We ran r2SCAN+rVV10 on the reaction AsH3(g) → AsH2* + H* (dissociative adsorption) at the two atoms of one dimer (bare Si and bare Si) on clean Si(001)-2x1 with its in-plane lattice constant changed by +1.5% (2.44 nm² surface cell) (remark: not checked against measurements) and found that its adsorption energy before reaction (negative if bound) is -1.01 eV and its reaction energy (from the separated reactants to the product) is -2.56 eV.
When the etch step (*O)3SiF + H2O(g) → (*O)2SiF(OH) + *OH (H2O breaking the Si-O back bond) on a-SiO2 surface, OH coverage 4.1 nm⁻² (starting geometry around one Si atom: Si-F bond of 1.58 Å, Si-O bonds of 1.60, 1.61 and 1.64 Å, in a cell of 1.45 nm²) is calculated with RPBE//r2SCAN+rVV10 (remark: not checked against measurements; one patch of a glass that a learned potential made; one site of one small amorphous model; the reference surface relaxed to a lower form; the surface is metastable, as it has a lower form), the adsorption energy before reaction (negative if bound) is -0.28 eV, the reaction energy (from the separated reactants to the product) is -1.29 eV and the reaction energy (from the separated reactants to the product, at the best site found) is -1.39 eV.